| formula | case | theory | shortest W-Si distance from the solute [Å] | shortest W-Ni distance from the solute [Å] | Bader partial charge of the W impurity atom [e] | Voronoi polyhedral volume of the W solute atom [Å³] |
|---|---|---|---|---|---|---|
| substitutional W on Ni sites at the (101) twin boundary of MnP-type NiSi | most stable site, one solute atom per 1.01 nm² | DFT (r2SCAN) | 2.49 | 2.61 | 0.27 | 13.8 |